Calculated properties

bare Ir(111), surface Ir atom (bonded to 9 Ir, and to Cl of the adsorbate; 0.1 Å above the adsorbate-free surface's top heavy atom; one of 2 alike) beside intact adsorbed InCl3, coverage 0.98 per nm² by r2SCAN on r2SCAN+rVV10 geometries (remark: at best metastable, as a reacted form is lower) → Bader charge on Ir in the ground state 0.09 e, final-state Bader charge of Ir, including the core-hole charge -0.07 e